We ran optB88-vdW on Mg2Cd2Zn2Se5S (C2) (remark: doubtful: it includes the strain energy of another functional's geometry) and found that its ΔHf is -0.91 eV/atom.

When ordered Cd0.25Zn0.25Hg0.5Se0.25Te0.75 (Cm) is calculated with PET-OMAD-S (machine-learned potential), the Voigt–Reuss–Hill shear modulus is 14.08 GPa, the VRH-averaged elastic modulus E is 38.14 GPa, the maximum zone-centre phonon frequency ω_max of the modelled cell is 190.3 cm^-1, the mixing enthalpy with respect to R3m CdHg3SeTe3 and R3m CdZn3SeTe3 is 3.180 meV atom⁻¹, the Poisson's ratio (Voigt–Reuss–Hill average) is 0.354 and the longitudinal wave speed cL in a polycrystal is 3.002 km s⁻¹.

We ran r2SCAN-L on Hf2IrPd (Fm-3m) and found that its electronic density of states near the Fermi level (within about 0.2 eV) is 0.795 states/eV per atom.

When C2PTi4Zn (P-6m2) is calculated with optB86b-vdW, the electronic density of states near the Fermi level (within about 0.2 eV) is 0.669 states/eV per atom.

When B3V2 (Cmcm) is calculated with DFT-LDA, the electronic density of states near the Fermi level (within about 0.2 eV) is 0.397 states/eV per atom.

We ran DFT (PBEsol) on At4AuIn (I-4) and found that its minimum optical phonon frequency ω_min at the Γ point (imaginary modes negative) is 16.06 cm^-1.

When Au5Cr (Cmmm) (under biaxial strain of -2.25% in the (001) plane, other dimensions fixed) is calculated with r2SCAN-L, the magnetic moment is 0.00 μB per atom.

We ran r2SCAN meta-GGA on AgCaCuLa (F-43m) and found that its electronic density of states near the Fermi level (within about 0.2 eV) is 0.725 states/eV per atom, its average Fermi velocity is 4.461 10⁵ m/s, its polarization-averaged intraband plasma energy is 4.399 eV and its directionally averaged resistivity–mean free path product is 12.92 10⁻¹⁶ Ω m².

When CsKH2I4 (I422) (on the lattice of CsRbH2I4) is calculated with r2SCAN meta-GGA (remark: without LO-TO splitting), the highest optical phonon frequency at Γ is 744 cm^-1.

When PtSeTe (P-3m1) is calculated with optB88-vdW, the electronic density of states near the Fermi level (within about 0.2 eV) is 0.390 states/eV per atom.

When Sc2CoGa (P4/mmm) is calculated with HSE06 hybrid DFT, the magnetic moment is 0.26 μB per atom.

We ran PET-OMAD-S (machine-learned potential) on Au2GeTe4Zn (I-4) (remark: without LO-TO splitting) and found that its highest optical phonon frequency at Γ is 202 cm^-1.

We ran DFT (PBEsol) on Cd6ZnTe7 (R3m) and found that its me* is 0.06 m0.

We ran r2SCAN+D3(BJ) on AsLi2O4Tl (I-42m) and found that its theoretical band gap Eg is 3.15 eV.

We ran DFT-LDA on ordered Cd0.75Zn0.25Se (Cm) and found that its atomic volume is 26.0 Å³/atom.

We ran r2SCAN meta-GGA on Pt3Si2Zr (P6/mmm) (constrained to the ZrCo3Si2 lattice) and found that its electronic density of states near the Fermi level (within about 0.2 eV) is 0.416 states/eV per atom.

When AgAuSc2 (P4/mmm) is calculated with vdW-DF-cx, the electronic density of states near the Fermi level (within about 0.2 eV) is 0.778 states/eV per atom and the average Fermi velocity is 4.165 10⁵ m/s.

When Br6CdIrRb (P312) is calculated with MACE-MPA-0+D3(BJ) (machine-learned potential), the Voigt–Reuss–Hill shear modulus is 6.36 GPa, the VRH-averaged elastic modulus E is 16.65 GPa, the elastic stiffness coefficient c11 is 34.77 GPa, the elastic stiffness coefficient c12 is 17.62 GPa, the elastic stiffness coefficient c13 is 9.92 GPa and the elastic stiffness coefficient c33 is 11.91 GPa.

When ordered LaAl0.25Ga0.75 (Cm) (-1% equibiaxial strain in (001)) is calculated with r2SCAN meta-GGA (remark: without LO-TO splitting), the highest optical phonon frequency at Γ is 279 cm^-1.

We ran r2SCAN meta-GGA on wolframite-type scandium orthotantalate and found that its theoretical smallest direct gap is 4.668 eV.

When ordered Ti0.5Hf0.5B (Amm2) is calculated with DFT-LDA, the electronic density of states near the Fermi level (within about 0.2 eV) is 0.596 states/eV per atom and the average Fermi velocity is 3.540 10⁵ m/s.

We ran rigid-ion Morse (force field) on CaO2Zn (I41/amd) and found that its atomic volume is 11.6 Å³/atom.

When Na2Se4SnZn (I-42m) is calculated with HSE06 hybrid DFT, the theoretical band gap Eg is 1.72 eV.

When Hf3RuZn2 (P4/mmm) is calculated with PET-OMAD-S (machine-learned potential), the Voigt–Reuss–Hill shear modulus is 55.30 GPa, the VRH-averaged elastic modulus E is 145.9 GPa, the elastic stiffness coefficient c11 is 194.0 GPa, the elastic stiffness coefficient c12 is 105.3 GPa, the elastic stiffness coefficient c13 is 113.9 GPa and the elastic stiffness coefficient c33 is 159.0 GPa.